Calculated properties

According to MS1, a Ba dopant on a Cs site (Ba_{Cs}) in Cs₂Ge₃Te₅ [C2/m, No. 12] (1 in 6) (remark: doubtful: it includes the strain energy of another functional's geometry) has a substitution energy E_sub of -1.27 eV.
According to DFT (PBEsol), Y₅TeSe₅ [C2/m, No. 12] (remark: without LO-TO splitting) has a highest-frequency Γ mode without LO–TO splitting of 248 cm-1.
According to DFT (PBEsol), Sc₃In₂AlN₆ [P2/m, No. 10] has an incompressibility of 203 GPa.
At the DFT (r2SCAN) level, Co3NiB4 [Cm] shows an enthalpy of formation of -0.28 eV per atom.